compound, symmetry, case, theory, remark, result
AuSiAs, C2, -, DFT (r2SCAN), -, phonon free energy at 50 K 39 meV/atom; phonon free energy at 100 K 35 meV/atom; phonon free energy at 200 K 18 meV/atom; phonon free energy at 298 K -10 meV/atom; phonon free energy at 600 K -135 meV/atom; phonon free energy at 1000 K -359 meV/atom
Ga₃SiCN₃, Pm, at a temperature of 600 K, DFT (r2SCAN), -, phonon thermal conductivity 52 W m⁻¹ K⁻¹; kL (no isotope scattering) 54 W m⁻¹ K⁻¹; lattice thermal conductivity of a polycrystal with 100 nm grains 19 W m⁻¹ K⁻¹; lattice component of thermal diffusivity 16 mm²/s; isochoric heat capacity per unit volume 3.32 MJ/(m³ K); heat-capacity-weighted anharmonic linewidth (% of frequency) 0.70
BaAl₄Sb₂O₁₂, I4/m, mobile holes (h⁺), r2SCAN + SOC, -, Seebeck coefficient S at T = 300 K and doping concentration 1e+18 cm⁻³ 597 μV/K; Seebeck coefficient S at T = 300 K and doping concentration 1e+19 cm⁻³ 400 μV/K; Seebeck coefficient S at T = 300 K and doping concentration 1e+20 cm⁻³ 209 μV/K; Seebeck coefficient S at T = 300 K and doping concentration 1e+21 cm⁻³ 55 μV/K
CaZr(BO3)2, R-3, holes, r2SCAN + SOC, -, largest ratio of power factor to scattering time at 300 K 20 ×10¹⁰ W/(m K² s); largest ratio of power factor to scattering time at 600 K 31 ×10¹⁰ W/(m K² s); largest ratio of power factor to scattering time at 900 K 32 ×10¹⁰ W/(m K² s)
Mg2B2O5, P-1, at 600 K, DFT (r2SCAN), -, phonon frequency at which cumulative κ_lat reaches 50% of the total 107 cm-1; phonon frequency at which cumulative κ_lat reaches 90% of the total 304 cm-1
C₆H₃CsN₂O₆, P1̄, -, r2SCAN + SOC, "The holes are so heavy that they may hop rather than move in bands, which the calculation assumes", intrinsic conductivity normalised by the relaxation time τ at 900 K 0.00023 ×10¹⁸ per Ω m s
CsBiZnTe₃, Cmcm, -, r2SCAN+rVV10, -, mass-specific isochoric heat capacity at 298 K 0.186 J/(g K)
Sr3Bi2, R-3, electrons, r2SCAN + SOC, "The undoped crystal's own electrons and holes change the coefficient by 10 μV/K or more up to 10¹⁸ per cm³ at 300 K, up to 10¹⁹ at 600 K and up to 10²⁰ at 900 K, and the second set's often at heavier doping and lower temperature too. Those values, of which some even have their sign reversed, hang on the gap, and on giving electrons and holes the same relaxation time. r2SCAN usually makes a gap too narrow. HSE06 gives these bands a gap of 0.25 eV", Seebeck coefficient S at T = 600 K and doping concentration 1e+18 cm⁻³ 53 μV/K; Seebeck coefficient S at T = 600 K and doping concentration 1e+19 cm⁻³ -143 μV/K; Seebeck coefficient S at T = 600 K and doping concentration 1e+20 cm⁻³ -132 μV/K; Seebeck coefficient S at T = 600 K and doping concentration 1e+21 cm⁻³ -57 μV/K
SrSb₂O₄, C2/m, mobile holes (h⁺), r2SCAN + SOC, -, Seebeck coefficient S at T = 300 K and doping concentration 1e+18 cm⁻³ 598 μV/K; Seebeck coefficient S at T = 300 K and doping concentration 1e+19 cm⁻³ 400 μV/K; Seebeck coefficient S at T = 300 K and doping concentration 1e+20 cm⁻³ 207 μV/K; Seebeck coefficient S at T = 300 K and doping concentration 1e+21 cm⁻³ 72 μV/K
BaGe₄O₉, P321, mobile holes (h⁺), r2SCAN + SOC, -, Seebeck coefficient S at T = 900 K and doping concentration 1e+18 cm⁻³ 838 μV/K; Seebeck coefficient S at T = 900 K and doping concentration 1e+19 cm⁻³ 640 μV/K; Seebeck coefficient S at T = 900 K and doping concentration 1e+20 cm⁻³ 441 μV/K; Seebeck coefficient S at T = 900 K and doping concentration 1e+21 cm⁻³ 241 μV/K
defect chalcopyrite MgGa₂Se₄, -, at a temperature of 600 K, r2SCAN+rVV10, -, phonon frequency at which cumulative κ_lat reaches 50% of the total 39 cm-1; phonon frequency at which cumulative κ_lat reaches 90% of the total 89 cm-1
AgMgGaSe₃, Cm, -, r2SCAN + SOC, "The undoped crystal's own electrons and holes change the coefficient by 10 μV/K or more up to 10¹⁹ per cm³ at 900 K, and the second set's often at heavier doping and lower temperature too. Those values hang on the gap, and on giving electrons and holes the same relaxation time. r2SCAN usually makes a gap too narrow. HSE06 gives these bands a gap of 1.30 eV", undoped Seebeck coefficient at 600 K in the density-of-states scattering model -627 μV/K; undoped Seebeck coefficient at 900 K in the density-of-states scattering model -412 μV/K